Crystal; Case; Method; Remark; C_Q (e²qQ/h) of ¹¹⁵In [MHz]
a-InGaZnO4 at a low density of 5.53 g/cm³; "In atom (bonded to 5 O; to 6 O without the defect; 2.49 Å from the defect) at an O vacancy (charge 0; the missing O was bonded to 3 In and 1 Zn; nearest metals In at 1.7 Å, Zn at 2.0 Å, In at 2.5 Å, In at 2.9 Å and In at 2.9 Å)"; LAK on r2SCAN geometries; "such values missed their lab check, which had only other elements; a learned potential made the glass"; 216